DFT results

Crystal	System	Functional	Remark	ΔE for removal of neutral H to infinity (all atoms frozen) [eV]
Si(111), with one OH on each top Si atom	recoil ejection of H from the surface, kick along the outward normal to the H atom, which has 1 H-O bond to the surface and lies 0.01 Å below the highest atom, 1.15 nm² cell at 0 K	PBEsol on r2SCAN geometries	the same calculation in r2SCAN missed its lab check on differences between elements' cohesive energies	4.40